DFT results

At the r2SCAN level, rhodium phosphate(112) (space group Cmcm, No. 63) shows a γ_surf of 1.33 J/m2.
At the r2SCAN level, LiCuAl4(100) (space group P4/mmm, No. 123) shows a γ_surf of 1.07 J/m2.